r2SCAN+rVV10 predicts that a gain peak (mostly the C-O stretch of O bonded to C and Ru; the lower in wavenumber of 2 such) in the infrared difference spectrum (after less before, reacting groups only, field normal to the surface, 20 cm-1 line width) of the step W(CO)6 → W(CO)5* + CO* on bare Ru(0001) (1.0 nm² cell) (remark: not checked against measurements; the product may have lower forms) has an increase in infrared intensity per cell (equivalent single line of the same height) of 2.8 km/mol.

r2SCAN+rVV10 predicts that free-standing 2H-WS2 monolayer with Sc at the S site (remark: such values missed their lab check) has a (+/0) donor level above the valence band of 0.34 eV, a (+/0) donor level below the conduction band of 1.63 eV, a vacuum-aligned ε(+1/0) of -5.61 eV, a (0/-) acceptor level above the valence band of 1.57 eV, a (0/-) acceptor level below the conduction band of 0.40 eV and a vacuum-aligned ε(0/-1) of -4.38 eV.